First-principles data

## Y2RhIrB2N2 (P-4m2)
r2SCAN results
volume: 12.8 Å³/atom

## NaCa2PuS4 (P2/m)
r2SCAN results
field gradient Vzz (Na): -0.046 ×10²¹ V/m²
field gradient's asymmetry (Na): 0.30
quadrupole coupling size (Na): 0.115 MHz
highest NQR line (Na): 0.059 MHz